Simulation summary

Q: What does RPBE+D3 give for an ultrathin sheet of ordered SnSe₁.₂₅S₀.₇₅ (remark: doubtful)?
A: The ionization potential is 6.15 eV.

Task: estimate the DFT (r2SCAN) result for arsenic-site silicon (site 3 of 3) in a sheet of ordered GeAs₀.₅P₀.₅ (11.1% Si) (remark: doubtful).
Answer: ionization potential 5.70 eV

Q: What does HSE06@PBE give for ordered CdSe₀.₅Te₀.₅(11-20) surface (#156) (8.9 Å film)?
A: The ionization potential is 6.02 eV.

Task: estimate the HSE06@PBE result for AlAsIn₂P₂(11-20) surface (#156) (6.2 Å film).
Answer: ionization potential 5.74 eV